Computed values

Q: What does r²SCAN give for CdCl<sub>6</sub>Cs<sub>2</sub>Sr (Fm-3m) (-1.6% isotropic strain within the (110) plane)?
A: The D<sub>calc</sub> is 3.532 g/cm³, the mean nearest-neighbour (NN) spacing is 2.861 Å, the smallest first-neighbour distance of cesium is 3.797 Å, the largest Cs–ligand distance in the first coordination shell is 3.917 Å and the strain perpendicular to the (110) plane is 1.503 %.

Task: estimate the r²SCAN result for Ca2Ir2Ag (Immm).
Answer: D<sub>calc</sub> 8.905 g/cm³, mean nearest-neighbour (NN) spacing 2.722 Å and mean interatomic distance between iridium and its 10 nearest neighbouring atoms 2.924 Å